Computed values

Formula  Space group  Case  Theory  Remark  Result
Co₂NbZr₂  No. 71  -  vdW-DF2  -  formation enthalpy -0.25 eV/atom
BiNbBaO₆  No. 149  -  PBEsol+U  -  volume 16.4 Å^3/atom
KMgBiBr6  P312  -  PBEsol  doubtful  me* 0.87 m_e
Hg4ZnS5  I-4m2  -0.5% uniaxial strain along [100]  PET-OMAD-S (machine-learned potential)  -  volume 23.9 Å^3/atom
NbSbS  No. 71  -  BEEF-vdW  -  mean density of states in a window of roughly ±0.2 eV centred on EF 0.846 states/eV per atom
ordered ZnS₀.₈Se₀.₂  No. 160  -  PBEsol  -  direction-averaged hole mass mh (harmonic mean) 0.376 m_e; arithmetic mean of the Voigt and Reuss shear moduli 33.36 GPa; VRH Young's modulus 87.26 GPa; elastic modulus C11 128.8 GPa; elastic modulus C12 53.07 GPa
HfNb2Mo  P4/mmm  -  PET-OMAD-S (machine-learned potential)  -  bulk modulus B0 142 GPa
Y4Zr2C5N  Cm  -  PET-OMat-S (machine-learned potential)  -  bulk modulus B0 153 GPa
In₂N  No. 141  on the lattice of Sc2N  PBEsol  -  mean density of states in a window of roughly ±0.2 eV centred on EF 0.457 states/eV per atom
Cu2MnTiS2Se2  Fmm2  -  HSE06  not the ground state; without LO-TO splitting  ω_max(Γ) 403 cm-1
GeSiCSn  No. 9  at 5 GPa  HSE06  -  volume 17.0 Å^3/atom
Fr2AgAsCl6  Fm-3m  +1.2% biaxial strain in the (001) plane  r²SCAN  -  static εr 18.7